Simulation summary

[HSE06 ΔSCF on r²SCAN geometries] amorphous Ga-Zn mixed oxide with a molar Ga-to-Zn ratio of 5:1, O atom (neighbours Ga at 1.79 Å (which has 4 O), Ga at 1.96 Å (5 O), Zn at 1.97 Å (4 O)), no defects, quench #8 (remark: not checked against measurements; a learned potential made the glass): core-level O 1s binding-energy shift (relative to its element's mean in the defect-free film) = -0.49 eV
[r²SCAN ΔSCF] cubic Y2O3 [Ia-3], Al on Y's site next to Al on Y's site, charge 0, on the Y site with 6 O at 2.25 to 2.33 Å and the Y site with 6 O at 2.28 Å, atom: O with 1 Al at 1.86 Å and 2 Y at 2.21 to 2.26 Å, 1.9 Å from the defect (remark: such values missed their lab check): core-level O 1s binding-energy shift (relative to the perfect crystal) = -0.45 eV, initial-state part of the O 1s shift (relative to the perfect crystal) = -0.57 eV, final-state (screening) part of the O 1s shift (relative to the perfect crystal) = 0.12 eV
[r²SCAN ΔSCF on HSE06+D3(BJ) geometries] amorphous HfO2 on monolayer WSe2, O atom (bonded to 3 Hf at 2.04 to 2.16 Å; 3.1 Å from the defect's centre; 6.1 Å into the amorphous HfO2 from the other interface) at an O vacancy (charge 0; 6.4 Å into the amorphous HfO2 from the interface) in a stack (remark: atoms' shifts narrowly missed their lab check; one small model of the interface): core-level O 1s binding-energy shift (relative to the mean line inside the amorphous HfO2 without the defect) = -0.06 eV
[PBEsol ΔSCF on r²SCAN+rVV10 geometries] chlorinated rutile TiO2(110), with 2.6 terminal Cl and 2.6 bridging Cl per nm², O atom (bonded to C, and to Ti of the surface) of intact adsorbed HCOOH, 0.87 nm⁻² coverage (remark: not checked against measurements): core-level O 1s binding-energy shift (relative to O bonded to C in gaseous HCOOH) = -0.29 eV
[HSE06 ΔSCF on r²SCAN geometries] amorphous In-Ga-Zn oxide (In:Ga:Zn = 1:1:2), O atom (of those within 4 Å) whose 1s level changes most at an O vacancy holding one H (charge +1) (remark: not checked against measurements; a learned potential made the glass; without the cell's charged background, about 0.2 eV higher per unit of positive charge; some sites include a lasting rearrangement of the glass): core-level O 1s binding-energy shift (relative to its element's mean in the defect-free film, mean over 24 sites) = 0.30 eV, core-level O 1s binding-energy shift (relative to its element's mean in the defect-free film, lowest of 24 sites) = -0.96 eV, core-level O 1s binding-energy shift (relative to its element's mean in the defect-free film, highest of 24 sites) = 1.18 eV, core-level O 1s binding-energy shift (relative to its element's mean in the defect-free film, mean over the 3 sites where it's bonded to 1 Ga and 2 Zn) = 0.08 eV, core-level O 1s binding-energy shift (relative to its element's mean in the defect-free film, mean over the 3 sites where it's bonded to 1 Ga and 3 Zn) = 0.88 eV, core-level O 1s binding-energy shift (relative to its element's mean in the defect-free film, mean over the 3 sites where it's bonded to 1 In and 2 Ga) = 0.55 eV
[PBEsol ΔSCF on HSE06 geometries] a-SiO2 on a-InGaZnO4 (model 2), O atom (bonded to 2 Ga at 1.88 to 1.89 Å, 1 Zn at 2.04 Å and 1 In at 2.21 Å; 2.6 Å from the defect's centre; 2.2 Å into the amorphous InGaZnO4 from the interface) at an O vacancy with added F (charge +1; 4.0 Å into the amorphous InGaZnO4 from the interface) in a stack (remark: atoms' shifts narrowly missed their lab check; one small model of the interface; includes a wider rearrangement of the stack; atoms move off their sites): core-level O 1s binding-energy shift (relative to the same atom without the defect) = 0.97 eV, initial-state part of the O 1s shift (relative to the same atom without the defect) = 0.94 eV, final-state (screening) part of the O 1s shift (relative to the same atom without the defect) = 0.03 eV
[r²SCAN ΔSCF] amorphous In-Ga-Zn oxide (In:Ga:Zn = 1:3:2), O atom (neighbours Zn at 1.89 Å (which has 4 O), Ga at 1.90 Å (5 O), Ga at 1.99 Å (3 O); 3.13 Å from the defect) at an O vacancy holding one H (charge -1; as H on metal; the missing O was bonded to 2 Ga and 1 Zn; nearest metals Ga at 1.5 Å, Ga at 1.6 Å, Zn at 2.0 Å, Ga at 3.5 Å and Zn at 3.5 Å) (remark: not checked against measurements; a learned potential made the glass; metals trap two of the electrons, and in HSE06 such forms are almost never as stable as charge +1; without the cell's charged background, about 0.2 eV higher per unit of positive charge): core-level O 1s binding-energy shift (relative to its element's mean in the defect-free film) = -0.76 eV
[r²SCAN ΔSCF] amorphous Ga-Zn mixed oxide with a molar Ga-to-Zn ratio of 1:2, O atom (neighbours Ga at 1.94 Å (which has 4 O), Zn at 1.99 Å (4 O), Zn at 2.04 Å (3 O), Ga at 2.10 Å (5 O); 2.61 Å from the defect) at interstitial H (charge -1; as H on metal; nearest metals Zn at 1.6 Å, Zn at 1.7 Å, Ga at 2.5 Å, Zn at 2.9 Å and Zn at 2.9 Å) (remark: not checked against measurements; a learned potential made the glass; usually not the lowest form at this charge; includes a lasting rearrangement of the glass; without the cell's charged background, about 0.2 eV higher per unit of positive charge): core-level O 1s binding-energy shift (relative to its element's mean in the defect-free film) = 0.30 eV
[HSE06 ΔSCF on r²SCAN geometries] amorphous In-Zn mixed oxide with a molar In-to-Zn ratio of 1:3, O atom (neighbours Zn at 1.99 Å (which has 4 O), Zn at 2.00 Å (4 O), Zn at 2.06 Å (4 O), In at 2.20 Å (4 O); 2.74 Å from the defect) at an O vacancy (charge +2; the missing O was bonded to 1 In and 3 Zn; nearest metals Zn at 2.3 Å, Zn at 2.3 Å, Zn at 2.5 Å, In at 2.5 Å and Zn at 3.1 Å) (remark: not checked against measurements; a learned potential made the glass; includes a lasting rearrangement of the glass; without the cell's charged background, about 0.2 eV higher per unit of positive charge): core-level O 1s binding-energy shift (relative to its element's mean in the defect-free film) = 0.41 eV
[PBEsol ΔSCF on r²SCAN geometries] monoclinic HfO2 [P2_1/c], Mg incorporated on the Hf sublattice complexed with Sn incorporated on the Hf sublattice (Mg_{Hf}–Sn_{Hf}), charge -2, atom: O with 2 Hf at 2.09 to 2.21 Å, 1 Sn at 2.12 Å and 1 Mg at 2.28 Å, 2.1 Å from the defect (remark: such values missed their lab check): core-level O 1s binding-energy shift (relative to the same site in the perfect crystal) = -0.73 eV, core-level O 1s binding-energy shift (relative to the mean over O's sites in the perfect crystal) = -0.50 eV
[r²SCAN ΔSCF] amorphous In-Ga-Zn oxide (In:Ga:Zn = 2:1:2), O atom (neighbours Zn at 1.92 Å (which has 4 O), Zn at 2.00 Å (4 O), In at 2.05 Å (6 O)), defect-free, quenched sample 7 (remark: not checked against measurements; a learned potential made the glass): core-level O 1s binding-energy shift (relative to its element's mean in the defect-free film) = -0.64 eV
[HSE06 ΔSCF] amorphous HfO2 on amorphous InGaZnO4, O atom (bonded to 1 Ga at 1.82 Å, 1 Hf at 2.01 Å and 1 In at 2.19 Å; 2.2 Å from the defect's centre; 0.9 Å into the amorphous InGaZnO4 from the interface) at an O vacancy (charge 0; 0.9 Å into the amorphous InGaZnO4 from the interface) in a stack (remark: atoms' shifts narrowly missed their lab check; one small model of the interface): core-level O 1s binding-energy shift (relative to the same atom without the defect) = -0.40 eV
[LAK ΔSCF on r²SCAN geometries] amorphous Ga-Zn mixed oxide with a molar Ga-to-Zn ratio of 2:1, O atom (of a hydroxyl; neighbours Ga at 1.88 Å (which has 5 O), Zn at 2.01 Å (3 O); H at 0.969 Å; 0.97 Å from the defect) at interstitial H (charge -1; as a hydroxyl; nearest metals Ga at 2.4 Å, Zn at 2.5 Å, Zn at 3.1 Å, Ga at 3.1 Å and Zn at 3.2 Å) (remark: a learned potential made the glass; it may ionize in a larger cell; metals trap two of the electrons; without the cell's charged background, about 0.2 eV higher per unit of positive charge): core-level O 1s binding-energy shift (relative to its element's mean in the defect-free film) = 0.70 eV
[r²SCAN ΔSCF] amorphous In-Zn oxide (In:Zn = 1:2), O atom (neighbours Zn at 1.99 Å (which has 3 O), Zn at 2.01 Å (4 O), In at 2.14 Å (5 O), In at 2.19 Å (6 O); 3.48 Å from the defect) at an O vacancy (charge +2; the missing O was bonded to 2 In and 1 Zn; nearest metals In at 2.1 Å, Zn at 2.2 Å, In at 2.3 Å, Zn at 2.6 Å and Zn at 3.2 Å) (remark: not checked against measurements; a learned potential made the glass; without the cell's charged background, about 0.2 eV higher per unit of positive charge): core-level O 1s binding-energy shift (relative to its element's mean in the defect-free film) = 0.36 eV
[PBEsol ΔSCF on r²SCAN+rVV10 geometries] H/Si(111) (1 ML, one H on each top Si), O atom (in C2H2F3O2; bonded to H and C) of reacted CF3COOH (turned into C2H2F3O2 (with H from the slab, on Si)), 0.87 nm⁻² coverage (remark: not checked against measurements; other products may be lower): core-level O 1s binding-energy shift (relative to O bonded to H and C in gaseous CF3COOH) = -3.12 eV
[r²SCAN ΔSCF on HSE06 geometries] amorphous HfO2 on amorphous SiO2, O atom (bonded to 1 H at 0.97 Å and 3 Hf at 2.18 to 2.33 Å; bonded to the added H; 3.2 Å into the amorphous HfO2 from the interface) at interstitial H (charge +1; 4.0 Å into the amorphous HfO2 from the interface) in a stack (remark: atoms' shifts narrowly missed their lab check; one small model of the interface; includes a wider rearrangement of the stack): core-level O 1s binding-energy shift (relative to the same atom without the defect) = 2.32 eV
[HSE06 ΔSCF on r²SCAN geometries] amorphous In-Ga-Zn-O (In:Ga:Zn = 2:1:3), O atom (neighbours Zn at 1.96 Å (which has 5 O), Zn at 2.06 Å (4 O), In at 2.17 Å (5 O), In at 2.31 Å (5 O)), no defects, quench #7 (remark: not checked against measurements; a learned potential made the glass): core-level O 1s binding-energy shift (relative to its element's mean in the defect-free film) = 0.19 eV
[r²SCAN ΔSCF] Hf0.5Zr0.5O2 (orthorhombic) between two W(001) contacts, O atom (bonded to 2 W at 2.05 to 2.18 Å and 2 Hf at 2.14 to 2.21 Å; 3.9 Å from the defect's centre; 1.6 Å into the orthorhombic Hf0.5Zr0.5O2 from the electrode's outer plane that the polarization points towards) at F on O's site (2.1 Å into the orthorhombic Hf0.5Zr0.5O2 from the electrode's outer plane that the polarization points towards) in a stack (remark: atoms' shifts narrowly missed their lab check; one small model of the interface; the shift's zero is unsure by a few tenths of an eV): core-level O 1s binding-energy shift (relative to the mean line 3 to 5.5 Å from the metal in the orthorhombic Hf0.5Zr0.5O2 without the defect) = 0.04 eV
[LAK ΔSCF on r²SCAN geometries] TiN(001)/m-HfO2(010)/TiN(001) stack, O atom (bonded to 1 Al at 1.84 Å and 2 Hf at 2.07 to 2.19 Å; bonded to the added Al; 2.2 Å into the monoclinic HfO2(010) from the electrode's outer plane) at Al on Ti's site (0.4 Å outside the electrode's outer plane) in a stack (remark: atoms' shifts narrowly missed their lab check; one small model of the interface; the stack has a lower, rebuilt form; the shift's zero is unsure by a few tenths of an eV): core-level O 1s binding-energy shift (relative to the mean line 3 to 5.5 Å from the metal in the monoclinic HfO2(010) without the defect) = -0.62 eV
[HSE06 ΔSCF on r²SCAN+rVV10 geometries] α-cristobalite SiO2(101) with 4.9 Q³ silanols/nm², O atom (in C5CrO5; bonded to C; accepting an H bond from O; one of 4 alike) of the adsorbed product of the step Cr(CO)6 → Cr(CO)5* + CO, 0.61 nm⁻² coverage (remark: not checked against measurements; the product may have lower forms): core-level O 1s binding-energy shift (relative to O bonded to C in gaseous Cr(CO)6) = -1.09 eV
[r²SCAN ΔSCF on r²SCAN+rVV10 geometries] Co(0001) (clean surface), O atom (bonded to 3 Co of the surface) of the adsorbed product of the step OMe* → O* + CH3* (earlier: OMe is adsorbed alone), 1.19 nm⁻² coverage (remark: not checked against measurements; the product may have lower forms): core-level O 1s binding-energy shift (relative to O bonded to H and C in gaseous MeOH, after adding the adsorbate-free surface's work function) = -4.97 eV, initial-state part of the O 1s shift (relative to O bonded to H and C in gaseous MeOH, after adding the adsorbate-free surface's work function) = 0.74 eV, final-state (screening) part of the O 1s shift (relative to O bonded to H and C in gaseous MeOH, after adding the adsorbate-free surface's work function) = -5.71 eV
[r²SCAN ΔSCF] TiN(001)/m-ZrO2(010)/TiN(001) stack with 5.5 extra O atoms per nm², O atom (bonded to 2 Zr at 1.98 to 2.39 Å and 1 Ti at 1.99 Å; 2.7 Å from the defect's centre; 2.1 Å into the monoclinic ZrO2(010) from the electrode's outer plane) at Cl on N's site (in the electrode's outer plane) in a stack (remark: atoms' shifts narrowly missed their lab check; one small model of the interface; the shift's zero is unsure by a few tenths of an eV): core-level O 1s binding-energy shift (relative to the mean line 3 to 5.5 Å from the metal in the monoclinic ZrO2(010) without the defect) = -0.77 eV
[r²SCAN ΔSCF] β-Ga2O3, Mg incorporated on the Ga sublattice complexed with Sn incorporated on the Ga sublattice (Mg_{Ga}–Sn_{Ga}), charge 0, on the Ga site with 6 O at 1.94 to 2.07 Å, atom: O with 1 Ga at 1.82 Å, 1 Sn at 1.99 Å and 1 Mg at 2.04 Å, 2.0 Å from the defect (remark: such values missed their lab check): core-level O 1s binding-energy shift (relative to the same site in the perfect crystal) = -0.06 eV, core-level O 1s binding-energy shift (relative to the mean over O's sites in the perfect crystal) = -0.29 eV, initial-state part of the O 1s shift (relative to the same site in the perfect crystal) = -0.15 eV, final-state (screening) part of the O 1s shift (relative to the same site in the perfect crystal) = 0.09 eV
[HSE06 ΔSCF] o-Hf0.5Zr0.5O2(100) on a-SiO2, O atom (bonded to 1 Si at 1.64 Å, 1 Zr at 2.18 Å and 1 Hf at 2.27 Å; 2.9 Å from the defect's centre; 0.1 Å into the orthorhombic Hf0.5Zr0.5O2 from the interface) at an O vacancy with added Cl (charge -1; 0.1 Å into the amorphous SiO2 from the interface) in a stack (remark: atoms' shifts narrowly missed their lab check; one small model of the interface; the alloy is an ordered stand-in; includes a wider rearrangement of the stack; atoms move off their sites): core-level O 1s binding-energy shift (relative to the same atom without the defect) = -2.20 eV